Computed values

With transition-state theory on HSE06-D3(BJ)//r2SCAN+rVV10, we obtain for (1-ethyl-1,4-cyclohexadiene)(ethylbenzene)ruthenium adsorbed on pristine amorphous HfO2 (supercell area of 1.19 nm²) (remark: not checked against measurements; one patch of a glass that a learned potential made) an Arrhenius desorption activation energy of the intact molecule at 250 °C of 1.86 eV, a log10(k_des/s⁻¹) for molecular desorption at 150 °C of -3.7, a log10(k_des/s⁻¹) for molecular desorption at 250 °C of 0.6, a log10(k_des/s⁻¹) for molecular desorption at 350 °C of 3.5 and a log10(k_des/s⁻¹) for molecular desorption at 450 °C of 5.5.
With transition-state theory on optB88-vdW//r2SCAN+rVV10, we obtain for the reaction [C6H6N]* + Mo(cht)(CO)3 → [C6H6N]Mo(cht)(CO)2* + CO (Mo(cht)(CO)3 = tricarbonyl(cycloheptatriene)molybdenum) at a full inhibitor layer of aniline (bound by aniline → C6H6N* + ½ H2; 4.5 per nm²) on bare TiN(100) (1.78 nm² cell, gas at 10 Pa) (remark: not checked against measurements; from a constrained structure, not a true saddle; with estimated vibrations) a common logarithm of the forward reaction rate coefficient (per second, from the adsorbed state) at 250 °C of -39.1.
Calculations on (tert-butylimido)tris(dimethylamido)tantalum adsorbed on a full inhibitor layer of butanethiol (bound by BuSH → C4H9S* + ½ H2; 6.1 per nm²), less one molecule per cell, on clean Cu(111) (10 Pa gas pressure, 1.48 nm² cell) with transition-state theory on r2SCAN+rVV10 (remark: not checked against measurements; with estimated vibrations) yield a log10 of the equilibrium fractional coverage by the intact molecule at 250 °C, ignoring reactions of -10.4.
Calculations on the reaction [C8H17S]* + RuO4 → [C8H17S]ORuO3* at a full inhibitor layer of 1-octanethiol (bound by OctSH → C8H17S* + ½ H2; 5.7 per nm²) on bare Ru(0001) (1.57 nm² cell, gas at 10 Pa) with transition-state theory on rev-vdW-DF2//r2SCAN+rVV10 (remark: not checked against measurements; from a constrained structure, not a true saddle; other bonds change too; the adsorbed precursor is ionized, so this holds only at about one per cell; the top may be a constrained point on the way into the layer; with estimated vibrations) yield a log10 of the net turnover frequency in s⁻¹ at 150 °C, neglecting competing reactions of -8.5, a log10 of the net turnover frequency in s⁻¹ at 250 °C, neglecting competing reactions of -6.8 and a log10 of the net turnover frequency in s⁻¹ at 350 °C, neglecting competing reactions of -5.6.
Calculations on bis(1-dimethylamino-2-propoxo)copper adsorbed on a full inhibitor layer of (dimethylamino)trimethylsilane (bound by SiMe3(NMe2) + H* → SiC3H9* + C2H7N; 0.7 per nm²) on methylated a-SiO2 slab modeling SiOCH, bearing 2.8 Si-CH3 groups and 1.4 OH groups per nm² (supercell area of 1.45 nm²) with transition-state theory on r2SCAN+rVV10 (remark: not checked against measurements; one patch of a glass that a learned potential made; the slab may have a lower form; with estimated vibrations) yield an Arrhenius desorption activation energy of the intact molecule at 250 °C of 0.77 eV, a log₁₀ of the Arrhenius prefactor for desorption of the intact molecule, in s⁻¹, at 250 °C of 19.0, a log10(k_des/s⁻¹) for molecular desorption at 150 °C of 9.9, a log10(k_des/s⁻¹) for molecular desorption at 250 °C of 11.6 and a log10(k_des/s⁻¹) for molecular desorption at 350 °C of 12.8.
Calculations on HfCl4 adsorbed on a full inhibitor layer of phenol (bound by phenol → C6H5O* + H*; 1.7 per nm²), less one molecule per cell, on amorphous Si3N4 surface with 4.3 NH2 nm⁻² and 4.3 NH nm⁻² (supercell area of 1.16 nm²) with transition-state theory on r2SCAN+rVV10 (remark: not checked against measurements; one patch of a glass that a learned potential made; the slab has a lower form; with estimated vibrations) yield an Arrhenius desorption activation energy of the intact molecule at 250 °C of 2.00 eV, a log₁₀ of the Arrhenius prefactor for desorption of the intact molecule, in s⁻¹, at 250 °C of 18.8, a log10(k_des/s⁻¹) for molecular desorption at 150 °C of -5.1, a log10(k_des/s⁻¹) for molecular desorption at 250 °C of -0.5 and a log10(k_des/s⁻¹) for molecular desorption at 350 °C of 2.6.
With ωB97M-V//r2SCAN+rVV10, we obtain for the reaction Ru(EtCp)* + H2 → RuH(EtCp)* + H* (with that H on an atom that held the fragment) on Ru(EtCp)(dmpd)-exposed amorphous Ta2O5 (4.7 OH·nm⁻²) carrying O-Ru(EtCp)* from reaction with O-H*, with Hdmpd released (supercell area of 1.27 nm²) (remark: not checked against measurements; a bond of the adsorbed molecule is much longer than in the gas; one patch of a glass that a learned potential made; the precursor's own reaction is doubtful; the slab has a lower form) an Ea from the adsorbed state of 1.32 eV.
With transition-state theory on ωB97M-V//r2SCAN+rVV10, we obtain for tricarbonyl(trimethylenemethane)ruthenium adsorbed on (3 OH + 1 H2O) per 4 top Ga atoms on GaN(0001) (10 Pa gas pressure, 1.05 nm² cell) (remark: not checked against measurements; the polar slab has an unscreened field; the slab has a lower form) a log10 of the equilibrium fractional coverage by the intact molecule at 250 °C, ignoring reactions of -8.8.
With transition-state theory on r2SCAN+rVV10, we obtain for MoO2Br2 adsorbed on a full inhibitor layer of (dimethylamino)trimethylsilane (bound by SiMe3(NMe2) → SiC5H14N* + ½ H2; 2.0 per nm²) on clean W(110) (10 Pa gas pressure, 1.48 nm² cell) (remark: not checked against measurements; with estimated vibrations) a log10 of the equilibrium fractional coverage by the intact molecule at 400 °C, ignoring reactions of 0.0.
With optB88-vdW//r2SCAN+rVV10, we obtain for the reaction [C4H9S]* + Ta(NtBu)(NMe2)3 → NMe2* + [C4H9S]Ta(NtBu)(NMe2)2 (Ta(NtBu)(NMe2)3 = (tert-butylimido)tris(dimethylamido)tantalum) at a full inhibitor layer of butanethiol (bound by BuSH → C4H9S* + ½ H2; 5.9 per nm²), less one molecule per cell, on clean Mo(110) (supercell area of 1.54 nm²) (remark: not checked against measurements; a structure isn't fully relaxed; a surface atom is drawn up, over an unknown barrier; from a constrained structure, not a true saddle; its electronic state is in doubt) an Ea from the adsorbed state of 6.41 eV.
Calculations on tricarbonyl(trimethylenemethane)ruthenium adsorbed on a full inhibitor layer of butanethiol (bound by BuSH + NH2* → C4H9S* + NH3; 3.4 per nm²) on 2×1 reconstruction of Si(100) with one NH2 and one H coadsorbed on each dimer and NH2 at the same end of every dimer in a row (supercell area of 1.18 nm²) with transition-state theory on optB88-vdW//r2SCAN+rVV10 (remark: not checked against measurements; with estimated vibrations) yield a log10(k_des/s⁻¹) for molecular desorption at 150 °C of 11.6 and a log10(k_des/s⁻¹) for molecular desorption at 250 °C of 12.7.